DFT results

[GGA-PBEsol] cotunnite-type CaH2 (remark: without LO-TO splitting): highest phonon wavenumber at q = 0 (without LO–TO splitting) = 1141 cm⁻¹